Calculated properties

Task: estimate the r2SCAN on HSE06 geometries result for the C-Ge pair (C_i–Ge_Si) in Si-I (charge +1, spin 1/2, about Cs symmetry, nucleus: Si with 1 C at 1.85 Å, 2 Si at 2.34 Å and 1 Ge at 2.50 Å, 1.85 Å from the atom with the most spin) (remark: sensitive to the k-mesh).
Answer: site spin magnetisation (Voronoi-cell integration) 0.007 electrons

Task: estimate the HSE06 result for interstitial Ru in monoclinic HfO2 [P21/c] (charge +2, spin 1, about Ci symmetry, nucleus: Hf with 7 O at 2.04 to 2.21 Å, 2.97 Å from the atom with the most spin, mean of 2 alike) (remark: the ground state is unsure).
Answer: site spin magnetisation (Voronoi-cell integration) -0.001 electrons and d-projected spin magnetization within the atom's PAW sphere -0.001 electrons

Task: estimate the DD-PBE0 on HSE06 geometries result for a substitutional O impurity at the C site (OC) in 4H-SiC (4H polytype, charge +1, spin 1/2, on the hexagonal site of C, about Cs symmetry, nucleus: Si with 4 C at 1.87 to 1.89 Å, 2.89 Å from the atom with the most spin).
Answer: site spin magnetisation (Voronoi-cell integration) 0.028 electrons